Calculated properties

When pyrochlore Pb2Nb2O7 is calculated with PBEsol (remark: doubtful: it includes the strain energy of another functional's geometry), the formation energy is -2.19 eV atom⁻¹. When Mg3SeTe2 (I-4m2, tetragonal) is calculated with MACE-MPA-0 (machine-learned potential), the formation energy is -1.01 eV atom⁻¹. We ran PBEsol on Ni2V2N (P4/mmm, tetragonal) and found that its formation energy is -0.46 eV atom⁻¹. When Sr3Zr3In2N2 (P-4m2, tetragonal) is calculated with r2SCAN (remark: doubtful: it includes the strain energy of another functional's geometry), the formation energy is -0.66 eV atom⁻¹. We ran SevenNet-l3i5 (machine-learned potential) on W3MoGe2Si6 (C2/m) and found that its formation energy is -0.29 eV atom⁻¹. We ran SevenNet-l3i5 (machine-learned potential) on Ca3TiCBi2 (P-6m2, hexagonal) and found that its formation energy is -0.39 eV atom⁻¹. We ran LDA on Mn2SeTe (P-6m2, hexagonal) and found that its formation energy is -0.19 eV atom⁻¹. When SnGeS2 (Pmc21, orthorhombic) is calculated with PBE+rVV10L (remark: doubtful: it includes the strain energy of another functional's geometry), the formation energy is -0.44 eV atom⁻¹. When B4N3P (Pmm2, orthorhombic) is calculated with r2SCAN+D3(BJ) (remark: doubtful: it includes the strain energy of another functional's geometry), the formation energy is -0.61 eV atom⁻¹. We ran PBE+D3(BJ) on MoReS3Se (P3m1) and found that its formation energy is -0.60 eV atom⁻¹. When Ni4MnCu3 (I4/mmm, tetragonal) is calculated with LDA (remark: doubtful: it includes the strain energy of another functional's geometry), the formation energy is 0.11 eV atom⁻¹. When CdMn2ZnSe4 (Pm, monoclinic) is calculated with MACE-MPA-0 (machine-learned potential) (remark: not the ground state), the formation energy is -0.55 eV atom⁻¹. When LiBeAs (P63/mmc, hexagonal) is calculated with r2SCAN, the formation energy is -0.56 eV atom⁻¹. We ran PBEsol on Ca2FeNiO6 (P4/mmm, tetragonal) and found that its formation energy is -1.86 eV atom⁻¹. We ran PET-MAD-S 1.6 (machine-learned potential) on layered hexagonal scandium nitride and found that its formation energy is -2.09 eV atom⁻¹. Measurements on ScN (Fm-3m) find a formation enthalpy of -1.63 eV/atom (298 K). We ran LAK on H3AlO3 (P212121, orthorhombic) (remark: doubtful: it includes the strain energy of another functional's geometry) and found that its formation energy is -1.93 eV atom⁻¹. Experiment gives H3AlO3 (phase not stated) a formation enthalpy of -1280 kJ/mol (298 K). We ran PBE+SOC on rock-salt cesium chloride (Fm-3m, cubic) and found that its formation energy is -2.25 eV atom⁻¹. Experiment gives CsCl (Pm-3m) a formation enthalpy of -106.6 kcal/mol, or -2.311 eV/atom (298 K). When Hf3PtSi4 (Pm, monoclinic) is calculated with r2SCAN (remark: doubtful: it includes the strain energy of another functional's geometry), the formation energy is -0.62 eV atom⁻¹. When manganese telluride (P63/mmc, hexagonal) is calculated with PBEsol, the formation energy is -0.06 eV atom⁻¹. Measurements on it find a formation enthalpy of -26.2 kcal/mol (298 K, vaporisation measurements). When Al2Ge2Se2S3 (P3m1, trigonal) is calculated with LDA, the formation energy is -0.67 eV atom⁻¹. When titanium arsenide (P63/mmc, hexagonal) (P63/mmc symmetry prior to optimization) is calculated with LDA (remark: doubtful: it includes the strain energy of another functional's geometry), the formation energy is -1.00 eV atom⁻¹. When CoNiC2 (P4/mmm, tetragonal) is calculated with LDA, the formation energy is 1.26 eV atom⁻¹. We ran PBEsol on Mg4ZrSnO8 (P2/m, monoclinic) and found that its formation energy is -2.69 eV atom⁻¹. We ran SevenNet-l3i5 (machine-learned potential) on SiPb (P63/mmc, hexagonal) and found that its formation energy is 0.68 eV atom⁻¹.